First-principles data

Y-Co-Ga-Al compound Y<sub>2</sub>Co<sub>8</sub>GaAl (Cmmm, #65)
functional: PBE
net magnetization: 0.68 Bohr magnetons per atom